Calculated properties

Fe5Al4Ge (P4/mmm) by MACE-MPA-0 (machine-learned potential) => formation energy from the elements -0.27 eV per atom